DFT results

Crystal; Case; Theory; Remark; Result
gaseous B(allyl)Cl2; name: (allyl)dichloroborane; ωB97M-V//ωB97X-D3(BJ); not checked against measurements; "vertical ionization energy 9.76 eV; adiabatic ionization energy 9.28 eV; adiabatic electron affinity 0.37 eV; anion vertical detachment energy 2.61 eV"
the reaction Al(CH3)2* + MoF5* → Al(CH3)2F* + MoF4* on Mo(110); -; harmonic transition-state theory on rev-vdW-DF2; "this method missed its lab check on barriers; only an estimate, as no saddle converged"; "log10 of the forward rate constant in s⁻¹ (200 °C, per site at unit coverages) 12.4; log10 of the forward rate constant in s⁻¹ (300 °C, per site at unit coverages) 12.4; log10 of the forward rate constant in s⁻¹ (400 °C, per site at unit coverages) 12.4"